Calculated properties

formula & symmetry & system & theory & remark & surface energy γ [J m-2] & experiment \\
\hline
TiSiO4 & Cmmm & (010) surface, 6.4 Å film & SevenNet-0 (machine-learned potential) & - & 0.6 & - \\
fluorite-type CoSi$_2$(1 1 0) slab & #225 & 5.6 Å thick film & DFT (PBE) & doubtful: it includes the strain energy of another functional's geometry & 1.7 & - \\
hexagonal WSi2 & P6222 & (0001) surface, 8.8 Å film & MS2 & doubtful: it includes the strain energy of another functional's geometry & 2.3 & - \\
cubic AlN(1 1 0) slab & #216 & 6.2 Å thick film & r2SCAN+rVV10 & doubtful: it includes the strain energy of another functional's geometry & 2.7 & - \\
cubic LiPd$_2$Cu(1 1 0) slab & #225 & 6.4 Å thick film & PET-MAD-S 1.6 (machine-learned potential) & - & 1.4 & - \\
SrMg2Bi2 & P-3m1 & (11-20) surface, 7.2 Å film & PET-MAD-S 1.6+D3(BJ) (machine-learned potential) & - & 0.8 & - \\
high-temperature clinoenstatite (MgSiO3) & C2/c & (001) surface, 9.8 Å film & r2SCAN+rVV10 & doubtful: it includes the strain energy of another functional's geometry & 1.4 & - \\
monoclinic PdPb$_2$Sn$_2$(1 0 0) slab & #13 & 6.0 Å thick film & PET-MAD-S 1.6 (machine-learned potential) & - & 0.2 & - \\
orthorhombic ScVSi$_4$(1 1 0) slab & #22 & 6.2 Å thick film & PET-OMat-S (machine-learned potential) & - & 1.7 & - \\
Pb2TeS & R-3m & (11-20) surface, 4.4 Å film & revPBE & doubtful: it includes the strain energy of another functional's geometry & 0.1 & - \\
tetragonal ZnS(0 0 1) slab & #136 & 7.6 Å thick film & DFT (r2SCAN) & - & 0.6 & - \\
monoclinic Sc$_2$In$_3$AlN$_6$(0 1 0) slab & #12 & 9.6 Å thick film & PET-OMAD-S (machine-learned potential) & - & 1.8 & - \\
Bi-I(0001) slab & - & 19.2 Å thick film & DFT (PBEsol) & doubtful: it includes the strain energy of another functional's geometry & 0.3 & Bi (phase not stated): mean surface energy 0.55 J/m² (523 K) \\
cubic HgTe(1 1 0) slab & #216 & 13.8 Å thick film & DFT (r2SCAN) & - & 0.1 & - \\
CoAl & P63/mmc & (10-10) surface, 7.0 Å film & DFT (PBEsol) & doubtful: the cells may differ in a second way, such as a distortion that only some of them made, so their differences needn't come from the stated change & 1.4 & - \\
tetragonal CdSiBi$_2$(1 1 0) slab & #122 & 4.6 Å thick film & DFT (PBE) & doubtful: it includes the strain energy of another functional's geometry & 0.3 & - \\
PtNiSi2 & Pmc21 & (010) surface, 11.6 Å film & PET-MAD-S 1.6 (machine-learned potential) & - & 2.3 & - \\
HfTi2N3 & P-3m1 & (10-10) surface, 10.6 Å film & SevenNet-l3i5 (machine-learned potential) & - & 2.3 & - \\
Zn5S2Se2Te & R3m & (11-20) surface, 6.0 Å film & MACE-MPA-0 (machine-learned potential) & - & 0.3 & - \\
rhombohedral CoPd(10$\bar{1}$0) slab & #166 & 4.6 Å thick film & MACE-MPA-0 (machine-learned potential) & - & 1.6 & - \\
cubic Ni$_2$MnIn(1 1 0) slab & #225 & 6.4 Å thick film & DFT (PBE) & - & 1.3 & - \\
fcc Ru(3 1 1) slab & - & 9.2 Å thick film & PET-MAD-S 1.6 (machine-learned potential) & - & 3.0 & - \\
B11 ZrAg(1 0 0) slab & - & 5.2 Å thick film & DFT (PBEsol) & - & 1.8 & - \\
monoclinic MnSb$_4$(1 1 0) slab & #12 & 3.9 Å thick film & RPBE & doubtful: it includes the strain energy of another functional's geometry & 0.4 & - \\